Simulation summary

| Compound | System | Functional | Remark | Result |
|---|---|---|---|---|
| underdense amorphous InGaZnO4 of density 5.24 g/cm³ | Zn atom (bonded to 4 O at 1.89 to 2.31 Å), defect-free, quenched sample 8 | r²SCAN with semicore states | such values missed their lab check; a learned potential made the glass; the sign means little, as η is near 1 | ⁶⁷Zn quadrupole coupling constant (C_Q) 36.9 MHz |
| amorphous 1:2:1 indium-gallium-zinc oxide | Zn atom (bonded to 4 O; to 5 O without the defect; 2.38 Å from the defect) at an O vacancy holding one H (charge +1; as H on metal; the missing O was bonded to 1 In, 2 Ga and 1 Zn; nearest metals Ga at 1.8 Å, Ga at 2.1 Å, In at 2.2 Å, Zn at 2.4 Å and Zn at 3.6 Å) | r2SCAN | such values missed their lab check; a learned potential made the glass | ⁶⁷Zn quadrupole coupling constant (C_Q) 25.1 MHz; electric field gradient asymmetry parameter 0.64 |
| amorphous 5:1:6 indium-gallium-zinc oxide | Zn atom (bonded to 4 O; 3.39 Å from the defect) at interstitial H (charge -1; as H on metal; nearest metals Zn at 1.9 Å, In at 2.0 Å, In at 2.2 Å, Zn at 3.2 Å and Ga at 3.3 Å) | HSE06 on r²SCAN geometries | such values missed their lab check; a learned potential made the glass; usually not the lowest form at this charge | ⁶⁷Zn quadrupole coupling constant (C_Q) 17.6 MHz |
| In-Zn-O in the amorphous phase (In:Zn at. ratio 1:3) | Zn atom (bonded to 4 O at 1.94 to 2.00 Å), defect-free, quenched sample 3 | HSE06 on r²SCAN geometries | such values missed their lab check; a learned potential made the glass | ⁶⁷Zn quadrupole coupling constant (C_Q) 17.3 MHz |